Calculated properties

When a substitutional F impurity at the O site neighboring the H interstitial in α-quartz SiO$_{2}$ (spin state with total moment 1 μB for defect charge -1 and 0 μB for defect charge -2) is calculated with DD-r2SCAN (remark: it has rearranged away from the named sites; one charge is never the lowest (negative U); the pair isn't bound at some charges; one vibration describes it poorly; such values missed their lab check), the S (q = -1, from the q = -2 geometry) is 49, the effective phonon frequency ħΩ for charge state -1 in the -1/-2 configuration coordinate diagram is 34 meV, the S (q = -2, from the q = -1 geometry) is 54, the effective phonon frequency ħΩ for charge state -2 in the -1/-2 configuration coordinate diagram is 37 meV and the free-to-bound emission linewidth at 0 K (hole capture in charge state -2) is 0.67 eV.
We ran DD-r2SCAN on the O self-interstitial in hexagonal La$_{2}$O$_{3}$ (N↑ − N↓ equivalent to 0 μB at q = 0 and 1 μB at q = -1, higher-lying local minimum at q = 0) (remark: a lower electronic state was found; one charge is never the lowest (negative U); one vibration describes it poorly; such values missed their lab check) and found that its S (q = 0, from the q = -1 geometry) is 48, its effective phonon frequency ħΩ for charge state 0 in the 0/-1 configuration coordinate diagram is 62 meV and its effective phonon frequency ħΩ for charge state -1 in the 0/-1 configuration coordinate diagram is 20 meV.